| Formula | Symmetry | Method | Remark | Highest Γ-point phonon frequency [1/cm] |
|---|---|---|---|---|
| TiRu₄Al₃ | I4/mmm | r²SCAN | without LO-TO splitting | 353 |